Computed values

Task: estimate the r2SCAN result for sulfur atom replacing iridium at the Σ3 [1-10](112) symmetric tilt grain boundary in IrAl of CsCl type (on an Ir site at a distance of 0.8 Å from the grain boundary plane, 1 solute atom per 0.88 nm² of boundary) (remark: not checked against measurements).
Answer: solute segregation energy, referenced to a substitutional site in bulk IrAl (negative values favour segregation) -1.40 eV